The reaction WF6 → WF5* + F* at a full inhibitor layer of acetylacetone (enol) (bound by Hacac → C5H7O2* + ½ H2; 3.4 per nm²), less one molecule per cell, on bare TiN(100) (1.78 nm² cell) was studied in r2SCAN+rVV10, where its length of the reacting W–F bond in the transition-state structure equals 2.78 Å, its length of the reacting W–Ti bond in the transition-state structure equals 3.15 Å and its length of the reacting F–Ti bond in the transition-state structure equals 1.88 Å.